First-principles data

Formula; System; Method; Remark; Result
the gas-phase dissociative electron attachment e⁻ + 1,3-C4H6 → CH2CHCHCH⁻ + H; parent molecule: 1,3-butadiene; PBE0-D3(BJ)//ωB97X-D3(BJ); not checked against measurements; thermochemical threshold at 0 K 3.65 eV
atomic C on the Co/Si-terminated CoSi2(110) surface; 1.2 C atoms/nm², most stable site; r²SCAN+rVV10 on rescaled rev-vdW-DF2 geometries; the same calculation in rev-vdW-DF2 missed its lab check on pure metals; ΔE_ads(C) vs. CH4(g) − 2 H2(g) (< 0 exothermic) 2.41 eV